Calculated properties

compound; functional; remark; adsorption energy at the step's foot, from the free atom (negative if bound) [eV]
single Au adatom at a close-packed step of Al(100); DFT (PBEsol); the same calculation in r2SCAN+rVV10 missed its lab check on metal adatoms; -4.529
single Ag adatom at a type-A step edge (square microfacet) of Au(111); r2SCAN+rVV10; this method missed its lab check on metal adatoms; -3.164
single Pt adatom at a close-packed step of Rh(100); RPBE; the same calculation in r2SCAN+rVV10 missed its lab check on metal adatoms; -4.960
single Au adatom at a type-A step edge (square microfacet) of Pd(111); r2SCAN+rVV10; "this method missed its lab check on metal adatoms; the slab's magnetism may be an artefact"; -3.993
Sn/Cu(111) (single adatom, B step, triangular microfacet); r2SCAN+rVV10; this method missed its lab check on metal adatoms; -4.403
a single Pd adatom at a close-packed step of Mo(110); DFT (PBEsol); the same calculation in r2SCAN+rVV10 missed its lab check on metal adatoms; -5.216